Simulation summary

When CBrN (space group No. 59) (+1.6% (010) biaxial strain) is calculated with rVV10, the energy difference ΔE with respect to the unstrained lattice is 1.427 meV/atom and the mean biaxial stress (tension positive) is 0.626 GPa.

When RuAl4Ni5 (space group No. 156) is calculated with HISS, the theoretical VBM–CBM gap is 0.0 eV.

We ran DFT-PBEsol on Ga5As2Sb3 (space group No. 119) (uniaxial strain ∥ [110]: +2.4%) and found that its volume is 26 Å^3/atom.

We ran r2SCAN+rVV10 on GaAl5P4As2 (space group No. 8) ((001) biaxial strain, ε∥ = +2%, ε⊥ = 0) and found that its harmonic mean of the directional hole effective masses is 0.355 m_0.